First-principles data

Be2Zn3SSe4 [No. 160], pressure: 4 GPa; DFT (PBEsol); lowest zone-centre optic mode frequency (negative when imaginary) 39.20 1/cm; mean electronic dielectric constant ε∞ 6.586; long-wavelength index of refraction (isotropic average) 2.566; birefringence Δn (ne − no) 0.023
RbBeSb [No. 187]; AM05; atomic volume 29.4 A^3/atom